Calculated properties

PBEsol run on B5P2AsSb2 (C2), (100) surface, 7.7 Å film finished: IP = 4.81 eV
r2SCAN+D3(BJ) run on ZnSe (P42/mnm), (001) surface, 12.0 Å film finished: IP = 5.97 eV; vs experimental value: ZnSe (phase not stated): ionisation energy 6.82 eV (photothreshold)
HSE06 run on Ga2Al3N5 (C2/m), (100) surface plane, 9.8 Å thick film finished: IP = 5.25 eV
r2SCAN run on Li2CaI4 (C2/m), (110) surface plane, 17.3 Å thick film finished: IP = 6.75 eV
PBEsol run on half-Heusler TiRhSb (F-43m), (110) surface plane, 8.6 Å thick film finished: IP = 4.32 eV
LDA run on ScTeI, S substituting for Te in a sheet, 1 in 12 (remark: doubtful) finished: IP = 5.50 eV
PBEsol run on Cd2Zn3S3Se2 (R3m), (11-20) surface plane, 8.0 Å thick film finished: IP = 5.87 eV
r2SCAN run on Cd2Zn3Se5 (I-4m2), (100) surface plane, 4.1 Å thick film finished: IP = 5.83 eV
r2SCAN+D3(BJ) run on W3MoS7Se (Pm), sheet, 1L (remark: doubtful) finished: IP = 5.77 eV
r2SCAN run on Pb2CdSTe2 (P-3m1), (11-20) surface plane, 13.0 Å thick film (remark: doubtful: the cells may differ in a second way, such as a distortion that only some of them made, so their differences needn't come from the stated change) finished: IP = 5.04 eV
HSE06 run on RbGaP (C2/m), (010) surface plane, 7.9 Å thick film finished: IP = 2.57 eV
HSE06 run on CdZn2O3 (Cc), (010) surface plane, 15.1 Å thick film finished: IP = 6.35 eV
HSE06 run on Cd4ZnS3Se2 (Cm), (010) surface plane, 4.1 Å thick film finished: IP = 6.50 eV
r2SCAN+D3(BJ)-ATM run on K3OBr (P4/mbm), (100) surface plane, 10.9 Å thick film finished: IP = 1.53 eV
PBEsol run on K2BC3N3 (Fdd2), (010) surface, 13.3 Å film finished: IP = 3.88 eV
r2SCAN run on CdZnO2 (Pna21), (010) surface plane, 10.3 Å thick film finished: IP = 5.97 eV